Computed values

1. cubic BN (F-43m) with O on 1.56% of the N sites (1.3×10²¹ cm⁻³), periodic array of neutral dopants, at the undoped r2SCAN lattice, no spin-orbit coupling: r²SCAN (remark: not checked against measurements) change in energy on doping of the lowest level arising from the conduction band edge splitting -0.407 eV, CB-edge spectral weight in the lowest split level 30 %, shift of the second-lowest split CBM level upon doping 0.044 eV, spectral weight (split conduction band edge, 2nd-lowest level) 67 %
2. SiGe (F-43m) with Se on 3.12% of the Ge sites (7.3×10²⁰ cm⁻³), ordered alloy, periodic array of neutral dopants, at the undoped r2SCAN lattice, no spin-orbit coupling: TASK on r²SCAN geometries (remark: not checked against measurements; its carriers are neither clearly free nor bound; the conduction band edge is ill-defined) change in energy on doping of the lowest level arising from the conduction band edge splitting -0.337 eV, CB-edge spectral weight in the lowest split level 45 %, shift of the second-lowest split CBM level upon doping -0.015 eV, spectral weight (split conduction band edge, 2nd-lowest level) 20 %, energy change from undoped to doped crystal for the third-lowest sublevel of the conduction band minimum 0.246 eV, spectral weight of the third-lowest level into which the conduction band edge splits 33 %
3. MgZnO2 (Pmc21) with Nb replacing 12.5% of the Mg atoms, i.e. 2.6×10²¹ Nb atoms per cm³, ordered-alloy model without spin-orbit coupling, periodic arrangement of neutral dopant atoms, undoped bulk r2SCAN cell dimensions: HSE06 on r²SCAN geometries (remark: not checked against measurements) energy shift upon doping of the lowest majority-spin level of the split conduction band minimum -0.492 eV, spectral weight carried by the lowest component of the split majority-spin conduction band edge 9 %, change in energy on doping of the second-lowest component of the split majority-spin conduction band edge -0.405 eV, majority-spin weight of the second-lowest level split from the CBM 87 %
4. InSb (F-43m) with N on 6.25% of the Sb sites (9.0×10²⁰ cm⁻³), periodic array of neutral dopants, at the undoped r2SCAN+rVV10 lattice, no spin-orbit coupling: LAK on r²SCAN geometries (remark: not checked against measurements; the doped cell's gap is inverted; the doped cell is a semimetal) change in energy on doping of the lowest level arising from the conduction band edge splitting -0.825 eV, CB-edge spectral weight in the lowest split level 66 %, shift of the second-lowest split CBM level upon doping 1.270 eV, spectral weight (split conduction band edge, 2nd-lowest level) 27 %